First-principles data

CrMnSe4 (space group C2/m); rVV10; average DOS within approximately ±0.2 eV of the Fermi level 0.393 states/eV per atom; spin polarization near the Fermi level 63.15 %; G_Hill 20.47 GPa; E_VRH 53.31 GPa; highest spin magnetic moment among all atomic sites 3.026 Bohr magnetons; Poisson's ratio (Voigt–Reuss–Hill average) 0.302
CrPtRh6 (space group P4/mmm); WC; average DOS within approximately ±0.2 eV of the Fermi level 1.160 states/eV per atom; spin polarization near the Fermi level 10.25 %; highest spin magnetic moment among all atomic sites 1.193 Bohr magnetons
VPt4Ge3 (space group I4/mmm); DFT (LDA); average DOS within approximately ±0.2 eV of the Fermi level 0.763 states/eV per atom; spin polarization near the Fermi level 33.29 %; highest spin magnetic moment among all atomic sites 0.804 Bohr magnetons; magnetocrystalline anisotropy per atom (positive favours an easy axis over an easy plane) -0.065 meV/atom; magnetocrystalline anisotropy energy per unit volume (positive values favor an easy axis) -0.698 MJ/m³; orbital contribution to the magnetic moment of the most magnetic element 0.139 Bohr magnetons
Pt5Sn2 (space group P4/mmm), -1% [110] uniaxial strain; rev-vdW-DF2; average DOS within approximately ±0.2 eV of the Fermi level 0.206 states/eV per atom
Co3Rh5 (space group P4/mmm); GAM; average DOS within approximately ±0.2 eV of the Fermi level 1.217 states/eV per atom; spin polarization near the Fermi level -53.73 %; highest spin magnetic moment among all atomic sites 2.155 Bohr magnetons
AsBiLaLu (space group R3m); DFT (LDA); average DOS within approximately ±0.2 eV of the Fermi level 0.176 states/eV per atom; mean carrier speed at the Fermi energy 5.497 10⁵ m/s
Hf3Pd5 (space group P4/mmm); MS2; average DOS within approximately ±0.2 eV of the Fermi level 0.481 states/eV per atom
Mg2Ni3Pt3 (space group Pmmm); DFT (r2SCAN); average DOS within approximately ±0.2 eV of the Fermi level 0.612 states/eV per atom; spin polarization near the Fermi level -52.67 %; G_Hill 78.74 GPa; E_VRH 205.1 GPa; highest spin magnetic moment among all atomic sites 0.782 Bohr magnetons; Poisson's ratio (Voigt–Reuss–Hill average) 0.302